crystal, symmetry, system, theory, result
Cs2CrF6, Fm-3m, -, r2SCAN+U, phonon cutoff frequency 653 cm-1; frequency of the uppermost LO branch as q → 0 653 cm-1; phonon band centre 239 cm-1; θD (from mean phonon frequency) 458 K; largest phonon band gap 166 cm-1; energy of zero-point lattice vibrations 44.4 meV per atom
gamma-SnF₂, -, -, HSE06 hybrid DFT, electronic part of the relative permittivity (εel) 3.13; refractive index n 1.77; Δn 0.011; reflectance R (hν < Eg) 0.077; optical polarizability 5.44 Å³ per formula unit
BaYCuS₃, "Cmcm, orthorhombic", hole-type charge carriers, r2SCAN+SOC, "S (900 K, doping 1e+18 cm⁻³) 726 uV/K; S (900 K, doping 1e+19 cm⁻³) 530 uV/K; S (900 K, doping 1e+20 cm⁻³) 336 uV/K; S (900 K, doping 1e+21 cm⁻³) 161 uV/K"
MgNiCo₃O₈, "R-3m, rhombohedral", temperature: 600 K, r2SCAN+U, "median phonon group velocity (heat-carrying modes, κ_max direction) 3.4 km s⁻¹; κ-weighted median phonon lifetime for transport along the most conductive direction 4.6 ps"
TiSb₃S₈, "R-3m, rhombohedral", temperature: 600 K, r2SCAN+rVV10, 100 × F_cubic/F_harmonic at classical thermal displacements 24; percentage contribution of four-phonon processes to the scattering of heat-carrying phonons 10; wave-like tunneling share of κL in percent 12
ZrS₂, "R-3m, rhombohedral", temperature: 300 K, r2SCAN+rVV10, "single-grain lattice thermal conductivity κl (a axis, 100 nm grain) 8.0 W/m-K; lattice thermal conductivity along the b axis within a single 100 nm grain 8.0 W/m-K; κL along c in a single 100 nm grain 1.3 W/m-K"
Sm₃Sb₅O₁₂, "I-43m, cubic", -, r2SCAN meta-GGA, mean longitudinal optical phonon energy 50 meV
YScO₃, "P6₃cm, hexagonal", -, r2SCAN meta-GGA, "square of the largest thickness-shear coupling factor k 0.1 %; maximum e31,f of a clamped film 0.14 C m⁻²; max. energy harvesting FoM 0.1 GPa"
AlB2-type TiB₂, -, -, r2SCAN meta-GGA, Ti c-axis RMS displacement at 298 K 0.045 angstrom; root-mean-square displacement of titanium perpendicular to the c axis at 298 K 0.045 angstrom; B c-axis RMS displacement at 298 K 0.061 angstrom; root-mean-square displacement of boron perpendicular to the c axis at 298 K 0.053 angstrom
Ba₂Zn, "I4/mmm, tetragonal", -, r2SCAN meta-GGA, root mean square electron velocity on the Fermi surface 0.43 ×10⁶ m/s; electron–phonon coupling-weighted log-average phonon energy ħω_log 7.6 meV; coupling-weighted RMS phonon energy 8.6 meV; electron-phonon coupling constant λ times mean square phonon energy 36 meV²; energy below which phonons contribute 50% of the EPC constant λ 7.9 meV; high-energy cut-off of the phonon spectrum 13 meV
Cu₂In₂SiS₆, "Cc, monoclinic", -, r2SCAN meta-GGA, specific heat at constant volume at 298 K 0.424 J/(g K)
Hf₆CoBi₂, "P-62m, hexagonal", -, r2SCAN meta-GGA, 1D u_rms(Hf) at 298 K 0.076 angstrom; 1D u_rms(Co) at 298 K 0.095 angstrom; 1D u_rms(Bi) at 298 K 0.069 angstrom